With HISS, we obtain for near-interface V_O, amorphous SiO2 on 1L MoS2 (distance to interface 2 = 3.5 Å, in a-SiO2, Si coordination number 2) (remark: one site in one model; includes a wider rearrangement of the stack; not converged with the cell's size; the same calculation in HSE06 missed its lab check) an E(+2/0) − Ev, 1L-MoS2 of 0.39 eV.